Compound  System  Theory  Remark  Initial-state contribution to the O 1s binding energy shift from the average over O atoms in the defect-free film [eV]  O 1s binding energy shift in the initial-state approximation, relative to the same atom without the defect [eV]
underdense amorphous InGaZnO4 of density 5.53 g/cm³  O atom (bonded to 3 In and 1 Zn; 3.91 Å from the defect) at an O vacancy holding one H (charge +1; as H on metal; the missing O was bonded to 4 In; nearest metals In at 2.2 Å, In at 2.3 Å, In at 2.5 Å, In at 2.5 Å and Ga at 3.5 Å)  r²SCAN  not checked against measurements; a learned potential made the glass; without the cell's charged background, about 0.2 eV higher per unit of positive charge; with the core hole its sign may differ  0.17  0.01